Calculated properties

DFT (r2SCAN) predicts that CsRb2LuTa2O8 in P-3m1 has a magnetic moment of 0.00 μB per atom. DFT (r2SCAN) gives Sr2BiAlO6 in C2/m a magnetic moment of 0.00 μB per atom. DFT (r2SCAN) predicts that GdHg3 in Pm-3m has a magnetic moment of 0.00 μB per atom. DFT (r2SCAN) predicts that NiMn2Cr2Se6 in R3 has a magnetic moment of 0.36 μB per atom. HSEsol gives Zn4SbPI2 in I-4 a magnetic moment of 0.00 μB per atom. r2SCAN+rVV10 gives KPd3Se3 in Imma a magnetic moment of 0.00 μB per atom. DFT-PBE gives Ti3Co4Si4 in Immm a magnetic moment of 0.00 μB per atom. HSEsol gives HgAl2S4 in I-4 a magnetic moment of 0.00 μB per atom. DFT (r2SCAN) gives CoNi2B3 in Cmcm a magnetic moment of 0.00 μB per atom. DFT (r2SCAN) predicts that RuAuCd2H2 in P4/mmm has a magnetic moment of 0.00 μB per atom. optB86b-vdW gives Tm(OH)3 in Cc (remark: 4f moments left out) a magnetic moment of 0.00 μB per atom. DFT (r2SCAN) predicts that NbVMn in Imma has a magnetic moment of 0.00 μB per atom. DFT (r2SCAN) gives Bi in P-3m1 a magnetic moment of 0.00 μB per atom. DFT (r2SCAN) gives Rb2NiP2 in Ibam a magnetic moment of 0.00 μB per atom. DFT (r2SCAN) predicts that RbAg3Cd(CN)6 in P312 has a magnetic moment of 0.00 μB per atom. DFT-PBE gives Cs2ZnSn4 in Pmmn a magnetic moment of 0.00 μB per atom.